DFT (LDA) predicts that a bilayer of MoSSe (Se-Mo-S from the bottom) on MoSSe (S-Mo-Se from the bottom) in AbA CbC stacking (sites labeled bottom to top, uppercase for anions and lowercase for cations) (remark: not checked against measurements) has an energy relative to AbA BaB stacking of 40.45 meV per unit cell, an interlayer spacing between the facing atomic planes of 3.293 Å, an interlayer shear mode of rigid layers of 10.0 cm-1 and an interlayer breathing mode of rigid layers of 26.7 cm-1.
r²SCAN+rVV10 predicts that a bilayer of WSSe (Se-W-S from the bottom) on MoSe2 with its upper layer shifted 7/12 of the cell's long diagonal from AbA AcA stacking (sites lettered from the bottom, anions in capitals, strained to a common lattice, AbA BaB is at 1/3) (remark: not checked against measurements) has an energy relative to AbA BaB stacking of 25.90 meV per unit cell, an interlayer spacing between the facing atomic planes of 3.426 Å and an electrostatic potential step (vacuum above minus below) of -669.9 mV.
optB86b-vdW predicts that a bilayer of WSSe (Se-W-S from the bottom) on MoSSe (S-Mo-Se from the bottom) midway between AbA BaB and AbA CbC stacking (stacking sequence read from the bottom up, capital letters denote anions, lattice-matched by strain) (remark: not checked against measurements; sensitive to the choice of valence shells) has an energy relative to AbA BaB stacking of 26.09 meV per unit cell and an interlayer spacing between the facing atomic planes of 3.374 Å.
DFT (LDA) predicts that the WSSe-on-WSe2 bilayer in metal-over-metal AbA CbC stacking (Se-W-S, Se facing WSe2) (stacking sequence read from the bottom up, capital letters denote anions, lattice-matched by strain) (remark: not checked against measurements) has an energy relative to AbA BaB stacking of 39.98 meV per unit cell, an interlayer spacing between the facing atomic planes of 3.286 Å, an electrostatic potential step (vacuum above minus below) of -679.4 mV, an interlayer shear mode of rigid layers of 8.2 cm-1 and an interlayer breathing mode of rigid layers of 21.8 cm-1.